Simulation summary

Within optB86b-vdW, BaSiP2O8 (space group C2/m) (remark: doubtful) is found to have a hole conductivity effective mass (directional harmonic mean) of 2.106 m_0.
Within r²SCAN, SrLaZnNbO6 (space group P1) (remark: doubtful) is found to have a hole conductivity effective mass (directional harmonic mean) of 0.752 m_0, a shear modulus (VRH average) of 59.52 GPa, an E_Hill of 158.2 GPa, a ν (Hill average) of 0.330 and an aggregate compressional wave velocity V_P of 6.123 km s⁻¹.
ZrSe2Br2 (space group C2/m, No. 12) was studied in r2SCAN+rVV10, where its hole conductivity effective mass (directional harmonic mean) equals 2.031 m_0.
AsSBr (space group P-1, No. 2) was studied in rVV10, where its hole conductivity effective mass (directional harmonic mean) equals 1.008 m_0.
Sb4S2TeSe3 (space group Pm, No. 6) was studied in r2SCAN+D3(BJ), where its hole conductivity effective mass (directional harmonic mean) equals 0.174 m_0, its maximum phonon frequency at Γ (simulation cell) equals 236.2 cm^-1 and its mixing enthalpy with respect to R-3m Sb2STe2 and R-3m Sb2SSe2 equals 1.036 meV/atom.
KNa2PO3S (space group Cm, No. 8) was studied in MGGAC (remark: doubtful), where its hole conductivity effective mass (directional harmonic mean) equals 3.951 m_0.
Within rVV10, CaThI2Br4 (space group C2, No. 5) (remark: doubtful) is found to have a hole conductivity effective mass (directional harmonic mean) of 1.894 m_0.
Within r²SCAN, Ba4As2BrI (space group R-3m, No. 166) (remark: doubtful) is found to have a hole conductivity effective mass (directional harmonic mean) of 1.480 m_0.
AuS2Br (space group C2221, No. 20) was studied in rVV10 (remark: doubtful), where its hole conductivity effective mass (directional harmonic mean) equals 1.762 m_0.
Cd2HgMgSe4 (space group Pmm2) was studied in r²SCAN (remark: doubtful), where its hole conductivity effective mass (directional harmonic mean) equals 0.265 m_0.
Within HLE17, ScAlTa2O8 (space group P2/m, No. 10) is found to have a hole conductivity effective mass (directional harmonic mean) of 2.237 m_0.
Within GGA-PBEsol, NaTlSeS2 (space group Cc, No. 9) is found to have a hole conductivity effective mass (directional harmonic mean) of 0.610 m_0, a shear modulus (VRH average) of 9.40 GPa, an E_Hill of 24.58 GPa, a maximum phonon frequency at Γ (simulation cell) of 438.2 cm^-1, a mixing enthalpy with respect to Cm NaTlS3 and Cm NaTlSe3 of 16.90 meV/atom and a ν (Hill average) of 0.307.
Within TPSS, NaAgC2 (space group P4/mmm, No. 123) is found to have a hole conductivity effective mass (directional harmonic mean) of 0.980 m_0.
Within r2SCAN+D3(BJ), W2MoS3Se3 (space group Cm) is found to have a hole conductivity effective mass (directional harmonic mean) of 0.757 m_0.
Cd4TaNbN6 (space group C2) was studied in GGA-PBEsol (remark: doubtful), where its hole conductivity effective mass (directional harmonic mean) equals 1.376 m_0.
Within mTASK, ZnTiTeO6 (space group P312, No. 149) (remark: doubtful) is found to have a hole conductivity effective mass (directional harmonic mean) of 2.073 m_0.
Cs2Sn2BrCl5 (space group Cm, No. 8) was studied in r2SCAN+rVV10, where its hole conductivity effective mass (directional harmonic mean) equals 0.722 m_0.
MgGeAsP (space group I212121, No. 24) was studied in r²SCAN, where its hole conductivity effective mass (directional harmonic mean) equals 0.259 m_0, its maximum phonon frequency at Γ (simulation cell) equals 366.0 cm^-1 and its mixing enthalpy with respect to I-42d MgGeP2 and I-42d MgGeAs2 equals 4.462 meV/atom.
Within r2SCAN+rVV10, PbCd3Se4 (space group Cm) is found to have a hole conductivity effective mass (directional harmonic mean) of 0.683 m_0.
magnesium metaniobate (MgNb2O6) (space group Amm2, No. 38) was studied in r2SCAN+D3(BJ) (remark: doubtful), where its hole conductivity effective mass (directional harmonic mean) equals 2.464 m_0.
Ba2GaO3Cl (space group P4/nmm) was studied in WC, where its hole conductivity effective mass (directional harmonic mean) equals 1.579 m_0.
lithium indate (LiInO2) (space group R3m, No. 160) was studied in r²SCAN (remark: doubtful), where its hole conductivity effective mass (directional harmonic mean) equals 1.152 m_0.
Within r2SCAN+D4, KRbMgZn2Se4 (space group Cm, No. 8) is found to have a hole conductivity effective mass (directional harmonic mean) of 1.125 m_0.
Within WC, Sr2CuAg3Te4 (space group C222) is found to have a hole conductivity effective mass (directional harmonic mean) of 0.444 m_0.
Within GGA-PBEsol, InGaGe2O7 (space group Imma, No. 74) (remark: doubtful) is found to have a hole conductivity effective mass (directional harmonic mean) of 1.673 m_0.
Within LAK, Cs4AuHCl2 (space group P2/m, No. 10) (remark: doubtful) is found to have a hole conductivity effective mass (directional harmonic mean) of 4.723 m_0.
Within LDA, GeSi11 (space group P3m1, No. 156) is found to have a hole conductivity effective mass (directional harmonic mean) of 0.239 m_0.
TlTeO3F (space group P21/m, No. 11) was studied in GGA-PBEsol, where its hole conductivity effective mass (directional harmonic mean) equals 1.128 m_0 and its maximum phonon frequency at Γ (simulation cell) equals 749.0 cm^-1.
KHBrI (space group Pm) was studied in GGA-PBEsol, where its hole conductivity effective mass (directional harmonic mean) equals 0.618 m_0, its shear modulus (VRH average) equals 2.49 GPa, its E_Hill equals 6.63 GPa, its ν (Hill average) equals 0.330 and its aggregate compressional wave velocity V_P equals 1.887 km s⁻¹.
Within LDA (VWN), MgTiRhGa (space group F-43m, No. 216) is found to have a hole conductivity effective mass (directional harmonic mean) of 0.914 m_0.
LiRhSe2 (space group R-3m, No. 166) was studied in r²SCAN, where its hole conductivity effective mass (directional harmonic mean) equals 2.043 m_0.
Mg2CdZnTeSe3 (space group Pmm2, No. 25) was studied in vdW-DF3-opt1 (remark: doubtful), where its hole conductivity effective mass (directional harmonic mean) equals 0.319 m_0.